compound	case	theory	remark	nuclear quadrupole coupling constant C_Q of ²H [MHz]	EFG asymmetry parameter η
amorphous phase of In-Ga-Zn-O with 2:3:1 cation stoichiometry	H atom (of a hydroxyl; nearest O at 0.982 and 1.91 Å; its O has Ga at 1.95 Å (which has 5 O), In at 2.18 Å (6 O), In at 2.51 Å (5 O)) at interstitial H (charge -1; as a hydroxyl; nearest metals Ga at 2.5 Å, In at 2.6 Å, In at 2.7 Å, In at 3.0 Å and In at 3.2 Å)	HSE06 on r²SCAN geometries	such values missed their lab check, which had only other elements; a learned potential made the glass; it may ionize in a larger cell; metals trap two of the electrons, and in HSE06 such forms are almost never as stable as charge +1	0.245	0.09
amorphous GaZnO_x (Ga/Zn = 2/1)	H atom (neighbours Ga at 1.61 Å (which has 3 O), Ga at 1.75 Å (4 O); nearest O at 2.57 and 2.57 Å) at an O vacancy with one H 3.6 Å away (charge -1; as H on metal; the missing O was bonded to 2 Ga and 1 Zn; the metals nearest to the vacant site are Ga at 1.5 Å, Ga at 1.6 Å, Zn at 2.1 Å, Ga at 3.2 Å and Ga at 3.2 Å)	LAK on r²SCAN geometries	such values missed their lab check, which had only other elements; a learned potential made the glass; metals trap two of the electrons; includes a lasting rearrangement of the glass	0.092	0.25
amorphous Ga-Zn oxide (Ga:Zn = 1:1)	H atom (neighbours Ga at 1.66 Å (which has 4 O), Zn at 1.84 Å (4 O); nearest O at 2.47 and 2.49 Å) at an O vacancy holding one H (charge -1; as H on metal; the missing O was bonded to 2 Ga and 1 Zn; nearest metals Zn at 1.7 Å, Ga at 1.9 Å, Zn at 2.5 Å, Zn at 3.0 Å and Ga at 3.1 Å)	HSE06 on r²SCAN geometries	such values missed their lab check, which had only other elements; a learned potential made the glass; metals trap two of the electrons; includes a lasting rearrangement of the glass	0.044	0.85
amorphous InZnO_x (In/Zn = 5/1)	H atom (neighbours In at 1.76 Å (which has 5 O), In at 1.94 Å (4 O), In at 2.14 Å (6 O); nearest O at 2.22 and 2.47 Å) at interstitial H (charge -1; as H on metal; nearest metals In at 1.8 Å, In at 1.9 Å, In at 2.1 Å, Zn at 3.1 Å and In at 3.4 Å)	LAK on r²SCAN geometries	such values missed their lab check, which had only other elements; a learned potential made the glass; the structure isn't a minimum in HSE06; usually not the lowest form at this charge	0.070	0.56
amorphous InGaZnO4	H atom (neighbours Ga at 1.54 Å (which has 3 O); nearest O at 2.39 and 2.78 Å) at an O vacancy with one H 2.3 Å away (charge -1; as H on metal; the missing O was bonded to 1 In and 2 Ga; the metals nearest to the vacant site are Ga at 1.5 Å, Zn at 1.6 Å, Zn at 2.3 Å, Ga at 2.5 Å and Ga at 3.0 Å)	r2SCAN meta-GGA	such values missed their lab check, which had only other elements; a learned potential made the glass; metals trap two of the electrons, and in HSE06 such forms are almost never as stable as charge +1	0.077	0.08
amorphous In-Ga oxide (In:Ga = 2:1)	H atom (neighbours Ga at 1.65 Å (which has 3 O), In at 2.03 Å (4 O); nearest O at 2.67 and 2.71 Å) at an O vacancy holding two H (charge 0; as two H on metals; the missing O was bonded to 2 In and 1 Ga; nearest metals Ga at 1.9 Å, In at 2.0 Å, In at 2.1 Å, In at 3.4 Å and In at 3.8 Å)	HSE06 on r²SCAN geometries	such values missed their lab check, which had only other elements; a learned potential made the glass; the structure isn't a minimum in HSE06; includes a lasting rearrangement of the glass	0.067	0.21
amorphous In-Zn oxide (In:Zn = 1:5)	H atom (neighbours Zn at 1.66 Å (which has 3 O), Zn at 1.67 Å (3 O); nearest O at 2.73 and 2.73 Å) at an O vacancy holding two H (charge 0; as two H on metals; the missing O was bonded to 4 Zn; nearest metals Zn at 1.9 Å, Zn at 1.9 Å, Zn at 2.3 Å, Zn at 2.4 Å and Zn at 3.1 Å)	LAK on r²SCAN geometries	such values missed their lab check, which had only other elements; a learned potential made the glass	0.050	0.87
amorphous InGaO_x (In/Ga = 1/2)	H atom (neighbours Ga at 1.78 Å (which has 4 O), In at 1.95 Å (4 O); nearest O at 2.36 and 2.39 Å) at interstitial H (charge -1; as H on metal; nearest metals Ga at 1.8 Å, In at 2.0 Å, In at 2.7 Å, Ga at 3.2 Å and In at 3.4 Å)	HSE06 on r²SCAN geometries	such values missed their lab check, which had only other elements; a learned potential made the glass; usually not the lowest form at this charge	-0.036	0.88
amorphous In-Ga oxide (In:Ga = 1:5)	H atom (neighbours Ga at 1.71 Å (which has 3 O), Ga at 1.71 Å (3 O); nearest O at 2.81 and 2.81 Å) at an O vacancy holding two H (charge +2; as one H on metal and a hydroxyl; the missing O was bonded to 3 Ga; nearest metals Ga at 1.9 Å, Ga at 1.9 Å, Ga at 3.1 Å, Ga at 3.8 Å and Ga at 3.9 Å)	LAK on r²SCAN geometries	such values missed their lab check, which had only other elements; a learned potential made the glass	0.075	0.34
amorphous In-Ga-Zn oxide (In:Ga:Zn = 1:3:2)	H atom (neighbours Ga at 1.67 Å (which has 3 O), Ga at 1.74 Å (3 O); nearest O at 2.77 and 2.81 Å) at an O vacancy holding one H (charge +1; as H on metal; the missing O was bonded to 3 Ga; nearest metals Ga at 1.8 Å, Ga at 1.8 Å, Ga at 3.3 Å, Ga at 3.4 Å and Ga at 3.4 Å)	LAK on r²SCAN geometries	such values missed their lab check, which had only other elements; a learned potential made the glass	0.091	0.13
amorphous GaZnO_x (Ga/Zn = 1/5)	H atom (neighbours Zn at 1.66 Å (which has 3 O), Zn at 1.68 Å (3 O); nearest O at 2.70 and 2.72 Å) at an O vacancy holding two H (charge 0; as two H on metals; the missing O was bonded to 2 Ga and 1 Zn; nearest metals Ga at 1.8 Å, Zn at 2.0 Å, Ga at 2.8 Å, Zn at 3.2 Å and Zn at 3.3 Å)	LAK on r²SCAN geometries	such values missed their lab check, which had only other elements; a learned potential made the glass; includes a lasting rearrangement of the glass	0.059	0.49
amorphous In-Ga-Zn oxide (In:Ga:Zn = 1:3:6)	H atom (neighbours Ga at 1.63 Å (which has 4 O), In at 1.94 Å (5 O), Zn at 2.20 Å (3 O); nearest O at 2.39 and 2.39 Å) at an O vacancy holding one H (charge -1; as H on metal; the missing O was bonded to 1 In, 1 Ga and 2 Zn; nearest metals Zn at 1.6 Å, Zn at 1.8 Å, Ga at 2.2 Å, In at 2.3 Å and Zn at 2.6 Å)	HSE06 on r²SCAN geometries	such values missed their lab check, which had only other elements; a learned potential made the glass; it may ionize in a larger cell; metals trap two of the electrons, and in HSE06 such forms are almost never as stable as charge +1	0.058	0.68